amorphous InGaZnO4 with 6.9 OH groups per square nanometer, reaction O-Ti(NMe2)3* + H2O → O-Ti(NMe2)2(OH)* + HNMe2 (co-reactant's ligand exchange; following O-H* + Ti(NMe2)4 → O-Ti(NMe2)3* + HNMe2; the grafted Ti is bonded to two O of the surface), 1.16 nm² supercell; transition-state theory on rev-vdW-DF2//r2SCAN+rVV10 (remark: r2SCAN+rVV10 missed its lab check on barriers; a higher saddle may lie on the way; one patch of a glass that a learned potential made; the products lie above the transition state); log10 of the gas-surface reaction rate in s⁻¹ per free site at a reactant gas pressure of 1 Torr and 200 °C 3.2; log10 of the gas-surface reaction rate in s⁻¹ per free site at a reactant gas pressure of 1 Torr and 300 °C 2.9; log10 of the gas-surface reaction rate in s⁻¹ per free site at a reactant gas pressure of 1 Torr and 400 °C 2.7; log10 of the surface reaction rate constant in s⁻¹, starting from the adsorbed state, at 100 °C 2.9; log10 of the surface reaction rate constant in s⁻¹, starting from the adsorbed state, at 200 °C 4.9; log10 of the surface reaction rate constant in s⁻¹, starting from the adsorbed state, at 300 °C 6.1